Simulation summary

formula	case	functional	remark	energy of the oxidized interface relative to the stoichiometric one (uncorrected, referenced to O2 at 0 K) [eV per O added]
polar Pca2_1 Hf0.5Zr0.5O2(001) slab between the (110) faces of two molybdenum electrodes shorted together	8 cation planes thick, ordered alloy, bcc Mo strained to fit the film, abrupt single-domain model, polarization counted from cubic fluorite, with 1 O added for each outermost cation at its top interface, polarized away from the top interface	PBEsol with a finer k-mesh on r2SCAN+rVV10 geometries	not checked against measurements; includes any change in the interface's reconstruction	-3.79
polar Pca2_1 Hf0.5Zr0.5O2(111) slab between the (0001) faces of two ruthenium electrodes shorted together	6 cation planes thick, ordered alloy, hcp Ru strained to fit the film, abrupt single-domain model, polarization counted from cubic fluorite, with 1 O added for each outermost cation at its top interface, polarized toward the top interface	PBEsol with a finer k-mesh on r2SCAN+rVV10 geometries	not checked against measurements; includes any change in the interface's reconstruction	-2.56
polar Pca2_1 Hf0.5Zr0.5O2(001) slab between the (110) faces of two tungsten electrodes shorted together	8 cation planes thick, ordered alloy, bcc W strained to fit the film, abrupt single-domain model, polarization counted from cubic fluorite, with 1/2 O added for each outermost cation at its top interface, polarized toward the top interface	LDA on r2SCAN+rVV10 geometries	not checked against measurements; includes any change in the interface's reconstruction	-4.50
TiN/o-Hf0.5Zr0.5O2/TiN stack in short circuit ((001)-oriented Pca2_1 film, Ti-terminated (111) electrodes)	8 cation planes thick, ordered alloy, rock-salt TiN strained to fit the film, abrupt single-domain model, polarization counted from cubic fluorite, with 1/6 O added for each outermost cation at its top interface, polarized toward the top interface	RPBE on r2SCAN+rVV10 geometries	not checked against measurements; the reference film became distorted at an interface; includes any change in the interface's reconstruction	-4.98